Q: What does r2SCAN give for an As dopant on a S site (As_S) (site 1 of 4) in Hg3Zn3S4Se2 in Pmm2 (1 out of 8)?
A: The unit cell dimension a is 4.005 angstrom, the cell length b is 4.049 angstrom, the cell parameter along the c axis is 17.65 angstrom, the average distance from the impurity site to the 4 nearest atoms is 2.409 angstrom and the relative variation of the volume per atom is 0.944 %.

Task: estimate the r2SCAN result for Ti2TaGe6 in C222.
Answer: unit cell dimension a 4.938 angstrom, cell length b 8.539 angstrom, cell parameter along the c axis 6.759 angstrom, theoretical density 8.302 g/cm³, mean NN distance 2.654 angstrom and min. internuclear distance 2.641 angstrom

Task: estimate the PBEsol result for a Pd dopant on a Ni site (Pd_Ni) (site 2 of 3) in Mn2Pt3Ni5 in P4/mmm (x_Pd = 20%).
Answer: unit cell dimension a 2.714 angstrom, cell parameter along the c axis 17.35 angstrom, average distance from the impurity site to the 12 nearest atoms 2.725 angstrom and relative variation of the volume per atom 3.607 %

Task: estimate the r2SCAN+D3(BJ) result for a P dopant on a Se site (P_Se) (site 3 of 7) in ordered ZrPtS0.5Se3.5 in P3m1 (1 out of 21).
Answer: unit cell dimension a 3.727 angstrom, cell parameter along the c axis 22.21 angstrom, average distance from the impurity site to the 3 nearest atoms 2.533 angstrom and relative variation of the volume per atom -1.950 %

Q: What does PBEsol give for a Mg dopant on a Mn site (Mg_Mn) in CrMnRh6 in P4/mmm (1 out of 4)?
A: The unit cell dimension a is 5.306 angstrom, the cell parameter along the c axis is 3.742 angstrom, the average distance from the impurity site to the 12 nearest atoms is 2.704 angstrom and the relative variation of the volume per atom is 0.644 %.

Q: What does r2SCAN give for a Co dopant on a Si site (Co_Si) (site 3 of 4) in ordered Ge0.25Si0.75 in P-4m2 (1 out of 24)?
A: The unit cell dimension a is 3.888 angstrom, the cell parameter along the c axis is 10.87 angstrom, the average distance from the impurity site to the 4 nearest atoms is 2.259 angstrom and the relative variation of the volume per atom is -0.964 %.

Q: What does r2SCAN give for a Cu dopant on an Ir site (Cu_Ir) in ZrIrRhIn in I-4m2 (1 out of 8)?
A: The unit cell dimension a is 4.368 angstrom, the cell parameter along the c axis is 7.120 angstrom, the average distance from the impurity site to the 12 nearest atoms is 2.905 angstrom and the relative variation of the volume per atom is -0.021 %.

Q: What does r2SCAN give for Ti substituting for Sc (site 2 of 3) in Sc3In2AlN6 in Pmm2 (1 in 12)?
A: The unit cell dimension a is 3.152 angstrom, the cell length b is 4.500 angstrom, the cell parameter along the c axis is 9.512 angstrom, the average distance from the impurity site to the 6 nearest atoms is 2.155 angstrom and the relative variation of the volume per atom is -0.753 %.

Task: estimate the r2SCAN result for Co3Pd2 in P3m1.
Answer: unit cell dimension a 2.642 angstrom and cell parameter along the c axis 20.95 angstrom

Q: What does HSE06 give for an I dopant on a Br site (I_Br) (5-fold site) in Li2MgBr4 in Cmmm (x_I = 6.25%)?
A: The unit cell dimension a is 7.939 angstrom, the cell length b is 11.06 angstrom, the cell parameter along the c axis is 3.889 angstrom, the average distance from the impurity site to the 5 nearest atoms is 2.884 angstrom and the relative variation of the volume per atom is 2.205 %.

Q: What does r2SCAN give for an Ag dopant on a Cu site (Ag_Cu) in stannite Cu2CdSnTe4 (1 out of 8)?
A: The unit cell dimension a is 6.290 angstrom, the cell parameter along the c axis is 12.41 angstrom, the average distance from the impurity site to the 4 nearest atoms is 2.754 angstrom and the relative variation of the volume per atom is 1.427 %.

Q: What does r2SCAN give for CaPtF6 in R-3 (remark: doubtful)?
A: The unit cell dimension a is 5.223 angstrom.
Experimentally, it has a = 5.25, c = 14.78 Å (LiSbF6 type, powder).

Task: estimate the r2SCAN result for a Ge dopant on a Si site (Ge_Si) (6-fold site) in TiTaSi in P31m (1 out of 9).
Answer: unit cell dimension a 6.782 angstrom, cell parameter along the c axis 3.550 angstrom, average distance from the impurity site to the 6 nearest atoms 2.494 angstrom and relative variation of the volume per atom 0.455 %

Q: What does r2SCAN give for TaNi14Ga in P4/mmm?
A: The unit cell dimension a is 5.009 angstrom and the cell parameter along the c axis is 7.050 angstrom.

Task: estimate the HSE06 result for ordered MgSe0.5Te0.5 in R3m.
Answer: unit cell dimension a 4.385 angstrom, cell parameter along the c axis 21.56 angstrom, theoretical density 3.542 g/cm³, mean NN distance 2.635 angstrom and min. internuclear distance 2.577 angstrom

Task: estimate the r2SCAN result for Ga substituting for Ge in IrCoGe2 in Fm-3m (1 in 16).
Answer: unit cell dimension a 6.022 angstrom, average distance from the impurity site to the 8 nearest atoms 2.615 angstrom and relative variation of the volume per atom -0.418 %

Q: What does r2SCAN give for In substituting for Pb in PbHg3Te4 in P-43m (1 in 4)?
A: The unit cell dimension a is 6.731 angstrom, the average distance from the impurity site to the 4 nearest atoms is 2.837 angstrom and the relative variation of the volume per atom is -1.351 %.

Q: What does r2SCAN give for a Hf dopant on a Zr site (Hf_Zr) in Mg3Zr2 in R-3m (1 out of 14)?
A: The unit cell dimension a is 3.225 angstrom, the cell parameter along the c axis is 38.77 angstrom, the average distance from the impurity site to the 12 nearest atoms is 3.175 angstrom and the relative variation of the volume per atom is -0.181 %.

Task: estimate the r2SCAN result for Ta3Mo2 in I4/mmm.
Answer: unit cell dimension a 3.232 angstrom and cell parameter along the c axis 16.16 angstrom

Task: estimate the r2SCAN result for Cd substituting for Pt in L10 FePt in P4/mmm (1 in 16).
Answer: unit cell dimension a 2.737 angstrom, cell parameter along the c axis 3.748 angstrom, average distance from the impurity site to the 12 nearest atoms 2.757 angstrom and relative variation of the volume per atom 0.929 %

Q: What does PBEsol give for a Hf dopant on an Y site (Hf_Y) in Mg5La2Y in C2/m (1 out of 4)?
A: The unit cell dimension a is 7.228 angstrom, the cell length b is 7.223 angstrom, the cell parameter along the c axis is 8.891 angstrom, the average distance from the impurity site to the 8 nearest atoms is 3.036 angstrom and the relative variation of the volume per atom is -1.668 %.

Q: What does r2SCAN give for a Ta dopant on a Ti site (Ta_Ti) in WTiC2 in Pmm2 (1 out of 8)?
A: The unit cell dimension a is 2.789 angstrom, the cell length b is 2.957 angstrom, the cell parameter along the c axis is 5.170 angstrom, the average distance from the impurity site to the 6 nearest atoms is 2.238 angstrom and the relative variation of the volume per atom is 0.473 %.

Task: estimate the r2SCAN result for TiCoGe in Cmc21.
Answer: unit cell dimension a 3.969 angstrom, cell length b 6.875 angstrom, cell parameter along the c axis 6.079 angstrom, theoretical density 7.184 g/cm³, mean NN distance 2.412 angstrom and average distance from Ti to its 14 nearest neighbors 2.807 angstrom

Q: What does r2SCAN give for a Mn dopant on a Hf site (Mn_Hf) (13-fold site) in Hf5Te4 in I4/m (1 out of 15)?
A: The unit cell dimension a is 10.67 angstrom, the cell parameter along the c axis is 3.832 angstrom, the average distance from the impurity site to the 13 nearest atoms is 3.254 angstrom and the relative variation of the volume per atom is 0.186 %.

Task: estimate the PBEsol result for a Ta dopant on a Np site (Ta_Np) in NpSi2 in C2/c (1 out of 8).
Answer: unit cell dimension a 5.416 angstrom, cell length b 5.411 angstrom, cell parameter along the c axis 7.527 angstrom, average distance from the impurity site to the 12 nearest atoms 2.928 angstrom and relative variation of the volume per atom -2.378 %

Task: estimate the HSE06 result for CsP2H3O6 in P-1.
Answer: unit cell dimension a 7.538 angstrom, cell length b 7.646 angstrom and cell parameter along the c axis 7.985 angstrom

Q: What does r2SCAN give for MnWO4 in Cmcm (remark: not the ground state)?
A: The unit cell dimension a is 5.870 angstrom, the cell length b is 8.754 angstrom and the cell parameter along the c axis is 6.601 angstrom.

Task: estimate the r2SCAN result for Ca2IrB in R3m.
Answer: unit cell dimension a 3.672 angstrom and cell parameter along the c axis 23.23 angstrom

Q: What does r2SCAN+D3(BJ) give for Hf2PtS6 in P-3m1?
A: The unit cell dimension a is 3.596 angstrom and the cell parameter along the c axis is 16.98 angstrom.

Q: What does r2SCAN give for a Sn dopant on a Ti site (Sn_Ti) (7-fold site) in Ti3B4 in C2/m (1 out of 15)?
A: The unit cell dimension a is 4.459 angstrom, the cell length b is 13.83 angstrom, the cell parameter along the c axis is 3.035 angstrom, the average distance from the impurity site to the 7 nearest atoms is 2.498 angstrom and the relative variation of the volume per atom is 1.247 %.

Task: estimate the r2SCAN result for an Al dopant on a Pt site (Al_Pt) in Sr3CoPtO6 in R-3c (1 out of 4).
Answer: unit cell dimension a 9.587 angstrom, cell parameter along the c axis 11.07 angstrom, average distance from the impurity site to the 6 nearest atoms 1.936 angstrom and relative variation of the volume per atom -1.364 %

Task: estimate the rev-vdW-DF2 result for alpha-As2Te3.
Answer: unit cell dimension a 14.43 angstrom, cell length b 4.065 angstrom and cell parameter along the c axis 9.921 angstrom
Experiment gives it a = 14.4 Å (300 K, on the paper's own axes).